DFT results

We ran r²SCAN-D4//ωB97X-D3(BJ) on dissociative electron capture by gaseous HfCl3(NH2) to give HfCl2(NH2) + Cl⁻ (remark: not checked against measurements) and found that its thermodynamic threshold energy at 0 K is 1.70 eV.

When As incorporated on the N sublattice in wurtzite aluminum nitride [P63mc] (isotropic average, with 1e20 neutral defects per cm³) is calculated with HSE06 (partly with r²SCAN force constants) + T-matrix and Boltzmann transport (remark: the same calculation in r2SCAN missed its lab check), the κ_lat at 300 K with the defects modeled as pure mass disorder is 165 W/(m K) and the κL (300 K, defect IFC perturbation only) is 193 W/(m K).

When Ta incorporated on the Li sublattice in rhombohedral lithium niobate [R3c] is calculated with HSE06 hybrid DFT, the ZPL (h⁺ capture at q = +3) is 4.13 eV, the reorganization energy for hole capture by the q = +3 defect is 0.62 eV, the ⟨ħω⟩ (h⁺ capture, initial q = +3) is 92 meV, the lower bound on the electron–phonon coupling strength (Huang–Rhys S) for hole capture at defect charge +3 is 6.8, the crossing-point barrier for nonradiative multiphonon hole capture by the center in charge state +3 is 4.96 eV and the PL band maximum ħω_max for radiative capture of a VBM hole in charge state +3 is 3.51 eV.

We ran HSE06 (partly with r²SCAN force constants) + T-matrix and Boltzmann transport on Mo at a substitutional site in carbon [Fd-3m] (charge state -1, 1 unpaired electron, free-carrier scattering neglected, defect concentration 1 × 10²⁰ cm⁻³, T = 300 K, RTA) (remark: the same calculation in r2SCAN missed its lab check on dopants that give free carriers; leaves out scattering by the defect's spin or reorientation; rough, as its electronic state depends on the k-points; the force constants are rough) and found that its frequency at which the cumulative κL reaches 50% of its total is 10 THz and its phonon mean free path (MFP) at which cumulative κ reaches 50% of the total is 180 nm.

We ran optB88-vdW//PBE0-D3(BJ) on the gas-phase reaction Al(CH3)2F → Al(CH3)2 + F (remark: not checked against measurements) and found that its heat of reaction, ΔH, at 298 K is 672.6 kJ/mol.

When interstitial Rh in monoclinic hafnium oxide (μ_tot(q = 0) = 1 μB, μ_tot(q = -1) = 0 μB) is calculated with HISS (remark: one charge is never the lowest (negative U); a lower electronic state was found; such values missed their lab check), the energy released on relaxing charge state 0 from the equilibrium geometry of charge state -1 to its own is 1.33 eV and the energy released on relaxing charge state -1 from the equilibrium geometry of charge state 0 to its own is 2.07 eV.

We ran DFT (PBEsol) on r-TiO2 (rutile phase) (epitaxial (111) film fully strained on a RuO2 substrate, monoclinic Cm, parent rutile axes a ≤ b, monodomain, 0 K, strain held fixed) (remark: the same calculation in r2SCAN+rVV10 missed its lab check; its symmetry isn't settled; r2SCAN+rVV10 missed a lab check of how strain shifts anatase's soft mode; undoped rutile TiO2 comes out much too soft) and found that its polarisation response to a 1 MV/cm field normal to the film, in the more polarisable sense is 35.72 μC cm⁻² and its ESD (1 MV/cm, field normal to film, softer sense) is 17.94 J/cm³.

When the reaction CH2NH* → CHNH* + H* on Si/Ti-terminated C54-TiSi2(131) (axes a < b < c) is calculated with harmonic transition-state theory on r²SCAN+rVV10//rev-vdW-DF2 (remark: the same calculation in rev-vdW-DF2 missed its lab check on barriers), the base-10 logarithm of the forward reaction rate constant in s⁻¹ at 200 °C is 7.5, the base-10 logarithm of the forward reaction rate constant in s⁻¹ at 300 °C is 8.6, the base-10 logarithm of the forward reaction rate constant in s⁻¹ at 400 °C is 9.3, the log₁₀(k_−1/s⁻¹), reverse step, per site with θ = 1 for each reacting adsorbate, T = 300 °C is 9.0 and the log10 γ at 300 °C, γ = reaction probability per gas-surface collision is 0.0.

When a free-standing (001) film of 6 cation layers cut from monoclinic (P21/c) Hf0.5Zr0.5O2 (Hf and Zr in alternate planes, with 1 × (O replaced by 2 Cl) on each face per 27 Å² cell) is calculated with one-shot HSE06 on r²SCAN+rVV10 orbitals and geometries (remark: not checked against measurements; the k-mesh can miss a band edge), the electron affinity χ referenced to the bulk CBM on the side with the higher vacuum level is 3.83 eV and the E_vac − E_CBM(bulk) at the face with the lower vacuum level is 3.42 eV.

When Ge-F cleavage by HCl(aq) in Ge(OH)3-F (associative mechanism, 3 additional explicit waters, preformed etchant complex at 1 mol/L) is calculated with LC-ωPBE-D3(BJ)/SMD//B3LYP-D4 (remark: this method missed its lab check; the change with temperature is unreliable), the lg(k/s⁻¹) per bond from Eyring theory at 80 °C and c(preassociated etchant) = 1 mol/L is 6.6.

When H migration by the interstitial mechanism in zinc-blende GaP [F-43m] (path: the lowest for long-range travel, charge -1) is calculated with HSE06 hybrid DFT (remark: not checked against measurements), the minimum eigenvalue of ΔPij = Pij(saddle) − ⟨Pij(ground state)⟩, averaged over orientations, P being the elastic dipole tensor (positive for expansion) is -5.6 eV, the ΔP2 (ΔP1 ≤ ΔP2 ≤ ΔP3), principal values of the saddle-point elastic dipole minus the orientation-averaged ground-state dipole, positive = expansive is 2.5 eV and the maximum eigenvalue of the elastic dipole difference P_saddle − ⟨Pgs⟩, with ⟨ ⟩ the average over orientations (positive = expansive) is 2.5 eV.

When the reaction TiCl4* + Al* → TiCl3* + AlCl* on Al-terminated γ-TiAl(110) is calculated with harmonic transition-state theory on r²SCAN+rVV10//rev-vdW-DF2 (remark: the same calculation in rev-vdW-DF2 missed its lab check on barriers; the energy of spin polarization is rev-vdW-DF2's; the saddle is only one stage's, and another may be higher; DFT didn't follow the whole path; the slab's lower magnetic state isn't used), the log₁₀(k_−1/s⁻¹), reverse step, per site with θ = 1 for each reacting adsorbate, T = 300 °C is 5.6.

When ordinary oxygen site in the vicinity of the interface of amorphous Al2O3 on amorphous In3GaZn2O8 (2.3 Å into the amorphous In3GaZn2O8 from interface 1, total charge +1, reaction: O-H → H on another O, sought towards the channel's middle) is calculated with r²SCAN + transition-state theory with a kT/h prefactor (remark: one path at one site in one model; not checked against measurements), the log10 of the ZPE-corrected reverse rate constant in s⁻¹ at 125 °C is 1.0 and the log10 of the ZPE-corrected reverse rate constant in s⁻¹ at 400 °C is 6.1.

We ran r²SCAN+rVV10 on rescaled r²SCAN geometries on interstitial F in titanium trialuminide [I4/mmm] (P_F2 = 1 bar, solid solution only, compounds not considered) (remark: not checked against measurements; beyond the dilute limit, so only a formal value) and found that its log10 of the fluorine solubility (atoms per host atom) at 100 °C is 16.0, its log10 of the fluorine solubility (atoms per host atom) at 400 °C is 7.1 and its log10 of the fluorine solubility (atoms per host atom) at 800 °C is 3.1.

We ran ωB97M-V/SMD//B3LYP-D4 on the second intermediate in the aqueous cleavage of the Si-Ge bond of SiH2(GeH3)-GeH3 (a cluster model of SiGe) by HF with acetic acid (3 further explicit waters, etchant at 1 mol/L, its parts already together, associative path; at this point: with the bond broken and a new group on the center) and found that its Wiberg bond index (WBI) for the Si-Ge bond to the departing group is 0.06, its IAO net charge q(Si) of the central atom is 0.89 e, its IAO partial charge of the leaving germanium atom is -0.31 e and its WBI(Si–F, new bond) is 0.56.

We ran harmonic transition-state theory on RPBE//rev-vdW-DF2 on CHC(CH)O(ads) → CHCO(ads) + CH(ads) on Ru(10-15) and found that its base-10 logarithm of the forward reaction rate constant in s⁻¹ at 200 °C is 4.4, its base-10 logarithm of the forward reaction rate constant in s⁻¹ at 300 °C is 6.0, its base-10 logarithm of the forward reaction rate constant in s⁻¹ at 400 °C is 7.1 and its log₁₀(k_−1/s⁻¹), reverse step, per site with θ = 1 for each reacting adsorbate, T = 300 °C is -0.5.

When an isolated slab with 3 metal-atom layers built from bulk ferroelectric Pca21 ZrO2 in the (001) orientation (polar c axis, 27 Å² surface cell with 2 H2O adsorbed per face and 1 H⁺ moved from the P+ face to the P− face) is calculated with one-shot HSE06 on r²SCAN+rVV10 orbitals and geometries (remark: this method missed its lab check; sensitive to the arrangement of H; the k-mesh can miss a band edge), the ionisation potential from the bulk valence band maximum at the positively polarised face is 6.89 eV and the E_vac − E_VBM(bulk) at the negative polar surface is 6.56 eV.

When Co incorporated on the Zr sublattice in zirconium diboride [P6/mmm] (chemical potentials bounded by the elemental phases or spontaneous vacancy formation, competing compounds not considered) is calculated with optB86b-vdW on r²SCAN geometries (remark: not checked against measurements; may not be converged with the cell's size), the dissolution energy of Co from bulk Co (Zr-rich) is 4.73 eV and the dissolution energy of Co from bulk Co (B-rich) is 1.58 eV.

When the ionizing collision of an electron with a free SnH3(OH) molecule producing SnH2(OH) + H⁺ + 2e is calculated with PBE0-D3(BJ)//ωB97X-D3(BJ) (remark: not checked against measurements), the thermodynamic threshold energy at 0 K is 16.65 eV.

We ran LAK on r²SCAN geometries on an In atom (bonded to 6 O at 2.15 to 2.32 Å) in amorphous In-Ga-Zn oxide (In:Ga:Zn = 10:1:1) (defect-free, quenched sample 1) (remark: such values missed their lab check, which had only other elements; a learned potential made the glass; the sign means little, as η is near 1) and found that its ¹¹⁵In NMR quadrupolar coupling parameter C_Q is 137 MHz.

We ran DFT (PBEsol) on Ge-doped anatase TiO2 (7 Ge replacing Ti per 8 f.u.) (single SQS, relaxed to zero stress, space group P-42m, ideal anatase axes with a ≤ b, single domain at 0 K and constant strain) (remark: the same calculation in r2SCAN+rVV10 missed its lab check) and found that its average static dielectric constant is 13.1, its static dielectric constant along a is 14.9, its static permittivity in the b direction is 14.9 and its total (ionic + electronic) dielectric constant in the c direction is 9.57.

When gaseous MoH2Cl3 (name: trichlorodihydridomolybdenum) is calculated with ωB97M-V//ωB97X-D3(BJ) (remark: not checked against measurements; spin-contaminated), the vertical EA is 2.04 eV.

We ran RPBE//rev-vdW-DF2 on MoO(N(CH3)2)(ads) on Mo(110) (remark: the same calculation in rev-vdW-DF2 missed its lab check) and found that its formation energy referenced to solid Mo and gas-phase CH4, NH3, H2O and H2 is 1.49 eV.

We ran ωB97M-V//ωB97X-D3(BJ) on gaseous Mo(OAc)2 (name: bis(acetato)molybdenum) and found that its cation energy change on optimisation from the neutral molecule's geometry is -0.69 eV.

When the rupture of the Si–N linkage upon HF2⁻ attack on SiF3–NHSiH3 (a molecular model of silicon nitride) in aqueous media (3 extra explicit H2O, [etchant] = 1 M, associative alternative to the lowest pathway found) is calculated with DLPNO-CCSD(T)/CBS//B3LYP-D4 plus ωB97M-V/SMD solvation (remark: this method missed its lab check; the vibrations don't confirm a saddle; ωB97M-V's Si-N barriers are far below those from measured etch rates), the effective activation Gibbs energy at 25 °C (maximum rise above the lowest preceding minimum, reactants included) is 26.6 kJ/mol.

When the gas-phase reaction Ge(dmamp)2 + NH3 → Ge(NH2)(dmamp) + Hdmamp (dmamp: 1-dimethylamino-2-methyl-2-propoxo) is calculated with PBE0-D3(BJ), the size of the imaginary frequency along the reaction coordinate at the transition state is 1098 cm-1, the N-H distance of the breaking bond at the TS is 1.284 Å, the Ge-O distance of the breaking bond at the TS is 2.147 Å, the d(O-H) of the forming bond in the transition state is 1.206 Å and the d(Ge-N) of the forming bond in the transition state is 2.008 Å.

We ran B2GP-PLYP-D3(BJ)//ωB97X-D3(BJ) on the gas-phase dissociative electron attachment e⁻ + P(NMe2)2 → P(NMe2) + NMe2⁻ (remark: not checked against measurements) and found that its thermodynamic threshold energy at 0 K is 2.31 eV.

We ran PBE0-D3(BJ) on r²SCAN+rVV10 geometries on one N2 molecule in amorphous sp²-bonded BN (at one cell's lowest site, centred 2.74 Å from the nearest atom of the undisturbed glass, closest contact N to B 2.82 Å) (remark: not checked against measurements; the glass is a bond-switching model; for the intact gas, which may also react with the glass) and found that its gas insertion energy E_ins (w.r.t. the free gas, negative for binding) is 0.11 eV.

When amorphous Al2O3 bearing 7.2 OH per nm², with adsorbed CF3COOH (coverage 0.90 per nm², reacted: split into C2O2F3 (on Al) and H (on O), 1 O-H bond opened) is calculated with ωB97M-V//r²SCAN+rVV10 (remark: not checked against measurements; one small patch, and a learned potential made the glass; the surface is metastable, as it has a lower form; other products may be lower), the energy change on reactive adsorption of the gas-phase molecule (negative if exothermic) is -1.73 eV.

We ran HSE06 on r²SCAN+rVV10 geometries on Al_Zr–V_O complex at the 180° (010) domain wall in orthorhombic Pca2_1 ZrO2 (same tetragonal distortion in both domains, no polar-layer offset, q = +1, complex at nonpolar parent coordinates (0, 0, 0) and (-0.25, -0.25, 0.25), 3-coordinate O site, 54 Å² of DW per complex, DW motion without O leaving its cation tetrahedron) (remark: not checked against measurements; the wall slides freely from some places; uncorrected for its images' field, which can attract the wall) and found that its overall migration barrier of the domain wall past the defect in the easier direction is 1.079 eV and its Ea for domain-wall motion past the defect (overall, hard direction) is 1.182 eV.

When interstitial K in α-molybdenum trioxide [Pnma] is calculated with DD-RSH-CAM (remark: a lower state may be missing; the carriers may be the host's own; this method missed its lab check on levels), the ZPL (h⁺ capture at q = 0) is 3.80 eV, the reorganization energy for hole capture by the q = 0 defect is 1.08 eV, the ⟨ħω⟩ (h⁺ capture, initial q = 0) is 84 meV, the crossing-point barrier for nonradiative multiphonon hole capture by the center in charge state 0 is 1.72 eV, the PL band maximum ħω_max for radiative capture of a VBM hole in charge state 0 is 2.73 eV and the PL FWHM (300 K, hole capture, initial charge 0) is 0.74 eV.

When a C atom (bonded to 3 H and Si; one of 2 alike) of intact adsorbed SiMe2Cl2 on bare Si(100), with buckled dimers (p(2×2)) (coverage 0.85 per nm²) is calculated with PBEsol ΔSCF on r²SCAN+rVV10 geometries (remark: not checked against measurements; at best metastable, as a reacted form is lower), the core-level C 1s binding-energy shift (relative to C bonded to 3 H and Si in gaseous SiMe2Cl2) is -0.72 eV.